First-principles data

compound  space group  method  resistivity times mean free path along worst axis [×10⁻¹⁶ Ω m²]  spin polarisation of current [%]
In2Pa2S5  Cmce, no. 64  r²SCAN+rVV10  411  100